DFT results

compound  symmetry  system  theory  V/N [Å3/atom]
BiTlSe2  R-3m, #166  -  r²SCAN  30.2
BaSrTi2O6  Fm-3m, #225  at 7.5 GPa  PBE  12.1